optB88-vdW run on orthorhombic Hf5C4N (Immm, No. 71), (010)-oriented surface, 9.2 Å thick finished: work function Φ = 3.81 eV
r2SCAN run on SrAu2AgAl2 (P-3m1) finished: E_f = -0.56 eV/atom
MS-PBEl run on trigonal HfZr4MoN6 (P3m1, No. 156), lead incorporated on the zirconium sublattice (site 1 of 4), site fraction 1/16 finished: density of states within about 0.4 eV of the Fermi energy = 0.358 states/eV per atom
MACE-MPA-0 (machine-learned potential) run on orthorhombic BaSrSi (Pnma, No. 62) finished: bulk modulus K = 31 GPa
HSE06 run on orthorhombic Ca7Sn2GeN2 (Cmmm, No. 65), neutral calcium vacancy (site 3 of 4), supercell size: 24 atoms finished: density of states within about 0.4 eV of the Fermi energy = 0.309 states/eV per atom
HSE06 run on monoclinic GeSi5C5Sn (Pm, No. 6), antimony incorporated on the tin sublattice, site fraction 1/4 finished: density of states within about 0.4 eV of the Fermi energy = 0.076 states/eV per atom
LDA run on hexagonal Ca2Cu3Al (P63/mmc, No. 194) (remark: doubtful: it includes the strain energy of another functional's geometry) finished: E_f = -0.19 eV/atom
r2SCAN run on tetragonal La5Ag2Sn (I4/mcm, No. 140), potassium incorporated on the lanthanum sublattice (12-fold site), site fraction 1/20 finished: substitution energy = 1.21 eV
MACE-MPA-0 (machine-learned potential) run on Ta2Nb5Co6 (R-3m) finished: VRH shear modulus G = 73.42 GPa, Hill-averaged Young's modulus = 197.0 GPa, elastic stiffness constant C11 = 313.8 GPa, elastic stiffness constant C12 = 140.6 GPa, elastic stiffness constant C13 = 153.1 GPa, elastic stiffness constant C33 = 348.4 GPa
r2SCAN run on CaV2O6 (C2/c), (110) surface, 14.0 Å film finished: surface energy γ = 0.45 J/m2
HSE06+D3(BJ) run on monoclinic VSn2TaTe7Se (Pm, No. 6) finished: computed bandgap = 0.00 eV
r²SCAN+SOC run on Zr3TiTa6Si8 (P1) (remark: doubtful: it includes the strain energy of another functional's geometry) finished: alloy formation enthalpy from the P21/c parent compounds Ti2Ta3Si4 and Zr2Ta3Si4 = 2.755 meV/atom
PBEsol run on tetragonal Rh5Zn4Si (P4/mmm, No. 123), (110)-oriented surface, 6.2 Å thick finished: work function Φ = 4.97 eV
r²SCAN0 run on CdAl4P4S (Cm) finished: computed bandgap = 3.35 eV
TM run on ScZr2N3 (P-3m1), (10-10) surface, 11.1 Å film finished: work function Φ = 4.01 eV
HSE06 run on monoclinic Hg3Zn2Te5 (C2, No. 5), (100)-oriented surface, 10.0 Å thick finished: surface energy γ = 0.39 J/m2